Calculated properties

With binary-encounter-Bethe (BEB) theory on G0W0 levels//ωB97X-D3(BJ), we obtain for gaseous MnH2 (name: manganese dihydride) (remark: not checked against measurements) a σ_ion (total, electron impact, 70 eV) of 4.93 Å², a σ_ion (total, electron impact, 100 eV) of 4.77 Å², a σ_ion (total, electron impact, 200 eV) of 3.90 Å², a σ_ion (total, electron impact, 500 eV) of 2.44 Å² and a σ_ion (total, electron impact, 1000 eV) of 1.53 Å². Calculations on gaseous P(SMe)3 (name: tris(methanethiolato)phosphine) with binary-encounter-Bethe (BEB) theory on Hartree-Fock orbitals with an ωB97M-V threshold (remark: not checked against measurements) yield a σ_ion (total, electron impact, 70 eV) of 23.0 Å², a σ_ion (total, electron impact, 100 eV) of 21.8 Å², a σ_ion (total, electron impact, 200 eV) of 16.5 Å², a σ_ion (total, electron impact, 500 eV) of 9.36 Å² and a σ_ion (total, electron impact, 1000 eV) of 5.59 Å². With binary-encounter-Bethe (BEB) theory on G0W0 levels//ωB97X-D3(BJ), we obtain for gaseous Se2 (name: diselenium) (remark: not checked against measurements) a σ_ion (total, electron impact, 70 eV) of 8.78 Å², a σ_ion (total, electron impact, 100 eV) of 8.00 Å², a σ_ion (total, electron impact, 200 eV) of 5.78 Å², a σ_ion (total, electron impact, 500 eV) of 3.15 Å² and a σ_ion (total, electron impact, 1000 eV) of 1.85 Å². With binary-encounter-Bethe (BEB) theory on G0W0 levels//ωB97X-D3(BJ), we obtain for gaseous MnBr(CO)4 (name: bromotetracarbonylmanganese) (remark: not checked against measurements) a σ_ion (total, electron impact, 70 eV) of 19.1 Å², a σ_ion (total, electron impact, 100 eV) of 19.4 Å², a σ_ion (total, electron impact, 200 eV) of 16.5 Å², a σ_ion (total, electron impact, 500 eV) of 10.3 Å² and a σ_ion (total, electron impact, 1000 eV) of 6.41 Å².